DFT results

Formula, Case, Functional, Remark, Result
low-density amorphous InGaZnO4 (5.24 g/cm³), "O atom (neighbours Ga at 1.81 Å (which has 4 O), Zn at 1.93 Å (5 O), In at 2.20 Å (4 O); 2.78 Å from the defect) at interstitial H (charge -1; as H on metal; nearest metals In at 1.8 Å, In at 2.8 Å, Ga at 3.0 Å, Zn at 3.2 Å and In at 3.3 Å)", HSE06 on r2SCAN geometries, such values missed their lab check; a learned potential made the glass; usually not the lowest form at this charge; includes a lasting rearrangement of the glass, ¹⁷O quadrupolar coupling constant C_Q 4.39 MHz; electric field gradient asymmetry parameter 0.77
"amorphous mixed oxide of indium, gallium and zinc in the atomic proportions 2:1:1", "O atom (bonded to 2 In and 1 Zn; 2.89 Å from the defect) at an O vacancy holding one H (charge -1; as H on metal; the missing O was bonded to 2 Ga and 1 Zn; nearest metals Ga at 1.7 Å, Ga at 1.9 Å, Zn at 2.4 Å, Ga at 2.6 Å and Ga at 3.7 Å)", DFT-r2SCAN, "such values missed their lab check; a learned potential made the glass; the structure isn't a minimum in HSE06; metals trap two of the electrons, and in HSE06 such forms are almost never as stable as charge +1", ¹⁷O quadrupolar coupling constant C_Q 4.89 MHz; electric field gradient asymmetry parameter 0.43
amorphous In-Ga-Zn oxide (In:Ga:Zn = 1:3:2), "O atom (bonded to 1 In, 1 Ga and 2 Zn; 3.37 Å from the defect) at an O vacancy holding one H (charge +1; as H on metal; the missing O was bonded to 1 In and 2 Ga; nearest metals Ga at 1.8 Å, In at 2.1 Å, Ga at 2.8 Å, Ga at 3.2 Å and Ga at 3.2 Å)", HSE06 on r2SCAN geometries, such values missed their lab check; a learned potential made the glass, ¹⁷O quadrupolar coupling constant C_Q -3.05 MHz
a-In-Ga-O (cation ratio In:Ga = 3:1), "O atom (bonded to 2 In and 1 Ga; 2.58 Å from the defect) at an O vacancy holding two H (charge +2; as one H on metal and a hydroxyl; the missing O was bonded to 2 In and 2 Ga; nearest metals Ga at 2.0 Å, In at 2.2 Å, Ga at 2.2 Å, In at 2.7 Å and Ga at 3.4 Å)", DFT-r2SCAN, such values missed their lab check; a learned potential made the glass, ¹⁷O quadrupolar coupling constant C_Q 5.30 MHz; electric field gradient asymmetry parameter 0.10
"amorphous mixed oxide of indium, gallium and zinc in the atomic proportions 3:1:1", "O atom (bonded to 3 In; 3.23 Å from the defect) at an O vacancy holding one H (charge -1; as H on metal; the missing O was bonded to 3 In and 1 Ga; nearest metals Ga at 1.7 Å, In at 2.4 Å, In at 2.6 Å, In at 2.9 Å and In at 3.4 Å)", LAK on r2SCAN geometries, "such values missed their lab check; a learned potential made the glass; it may ionize in a larger cell; metals trap two of the electrons, and in HSE06 such forms are almost never as stable as charge +1; includes a lasting rearrangement of the glass", ¹⁷O quadrupolar coupling constant C_Q 4.46 MHz
am-In2O3, "O atom (bonded to 3 In; 3.04 Å from the defect) at an O vacancy holding one H (charge -1; as H on metal; the missing O was bonded to 3 In; nearest metals In at 1.8 Å, In at 1.9 Å, In at 2.2 Å, In at 3.5 Å and In at 3.5 Å)", HSE06 on r2SCAN geometries, "such values missed their lab check; a learned potential made the glass; it may ionize in a larger cell; metals trap two of the electrons, and in HSE06 such forms are almost never as stable as charge +1", ¹⁷O quadrupolar coupling constant C_Q 5.63 MHz
"amorphous mixed oxide of indium, gallium and zinc in the atomic proportions 4:1:1", "O atom (bonded to 2 In, 1 Ga and 1 Zn; 3.50 Å from the defect) at interstitial H (charge -1; as a hydroxyl; nearest metals In at 2.3 Å, Zn at 2.4 Å, In at 2.6 Å, In at 2.7 Å and In at 3.4 Å)", HSE06 on r2SCAN geometries, "such values missed their lab check; a learned potential made the glass; it may ionize in a larger cell; metals trap two of the electrons, and in HSE06 such forms are almost never as stable as charge +1; includes a lasting rearrangement of the glass", ¹⁷O quadrupolar coupling constant C_Q -2.88 MHz
amorphous In-Zn oxide (In:Zn = 1:3), "O atom (bonded to 1 In and 3 Zn; 3.60 Å from the defect) at an O vacancy holding one H (charge -1; as H on metal; the missing O was bonded to 1 In and 3 Zn; nearest metals Zn at 1.5 Å, Zn at 2.0 Å, Zn at 2.1 Å, In at 2.1 Å and In at 3.5 Å)", DFT-r2SCAN, "such values missed their lab check; a learned potential made the glass; it may ionize in a larger cell; metals trap two of the electrons, and in HSE06 such forms are almost never as stable as charge +1", ¹⁷O quadrupolar coupling constant C_Q 2.23 MHz; electric field gradient asymmetry parameter 0.34
"amorphous mixed oxide of indium, gallium and zinc in the atomic proportions 1:1:2", "O atom (bonded to 1 In, 1 Ga and 1 Zn at 1.82 to 2.29 Å), no defects, quench #4", HSE06 on r2SCAN geometries, such values missed their lab check; a learned potential made the glass, ¹⁷O quadrupolar coupling constant C_Q 5.64 MHz
"amorphous mixed oxide of indium, gallium and zinc in the atomic proportions 1:3:6", "O atom (bonded to 1 In, 1 Ga and 2 Zn at 1.91 to 2.20 Å), no defects, quench #1", r2SCAN with semicore states, such values missed their lab check; a learned potential made the glass, ¹⁷O quadrupolar coupling constant C_Q 1.84 MHz
"amorphous mixed oxide of indium, gallium and zinc in the atomic proportions 4:2:3", "O atom (bonded to 3 In and 1 Zn; 1.89 Å from the defect) at interstitial H (charge +1; as a hydroxyl; nearest metals Zn at 2.4 Å, In at 2.4 Å, In at 2.7 Å, In at 2.8 Å and In at 3.0 Å)", LAK on r2SCAN geometries, such values missed their lab check; a learned potential made the glass, ¹⁷O quadrupolar coupling constant C_Q -2.17 MHz
"amorphous mixed oxide of indium, gallium and zinc in the atomic proportions 2:1:3", "O atom (bonded to 2 In, 1 Ga and 1 Zn; 3.29 Å from the defect) at an O vacancy (charge +2; the missing O was bonded to 2 In and 1 Zn; nearest metals Zn at 2.1 Å, In at 2.2 Å, In at 2.3 Å, In at 3.3 Å and Zn at 3.5 Å)", HSE06 on r2SCAN geometries, "such values missed their lab check; a learned potential made the glass; the sign means little, as η is near 1", ¹⁷O quadrupolar coupling constant C_Q 3.71 MHz
a-In-Ga-O (cation ratio In:Ga = 1:1), "O atom (bonded to 4 In; 3.78 Å from the defect) at interstitial H (charge -1; as a hydroxyl; nearest metals Ga at 2.3 Å, In at 2.5 Å, In at 2.8 Å, In at 3.1 Å and In at 3.4 Å)", HSE06 on r2SCAN geometries, "such values missed their lab check; a learned potential made the glass; metals trap two of the electrons, and in HSE06 such forms are almost never as stable as charge +1; includes a lasting rearrangement of the glass", ¹⁷O quadrupolar coupling constant C_Q -2.32 MHz
"amorphous mixed oxide of indium, gallium and zinc in the atomic proportions 3:1:2", "O atom (bonded to 2 In and 2 Zn at 1.97 to 2.15 Å), no defects, quench #6", r2SCAN with semicore states, such values missed their lab check; a learned potential made the glass, ¹⁷O quadrupolar coupling constant C_Q 1.29 MHz
am-Ga2O3, "O atom (of a hydroxyl; neighbours Ga at 1.87 Å (which has 4 O), Ga at 1.95 Å (5 O); H at 1.002 Å; 1.0 Å from the defect) at interstitial H (charge +1; as a hydroxyl; nearest metals Ga at 2.4 Å, Ga at 2.4 Å, Ga at 2.7 Å, Ga at 2.7 Å and Ga at 2.7 Å)", HSE06 on r2SCAN geometries, "such values missed their lab check; a learned potential made the glass; the sign means little, as η is near 1", ¹⁷O quadrupolar coupling constant C_Q 6.34 MHz; electric field gradient asymmetry parameter 0.83
a-Ga-Zn-O (cation ratio Ga:Zn = 1:2), "O atom (bonded to 4 Zn; 2.30 Å from the defect) at an O vacancy (charge +2; the missing O was bonded to 4 Zn; nearest metals Zn at 2.1 Å, Zn at 2.4 Å, Zn at 2.5 Å, Zn at 2.9 Å and Ga at 3.0 Å)", DFT-r2SCAN, such values missed their lab check; a learned potential made the glass; includes a lasting rearrangement of the glass, ¹⁷O quadrupolar coupling constant C_Q -2.26 MHz; electric field gradient asymmetry parameter 0.77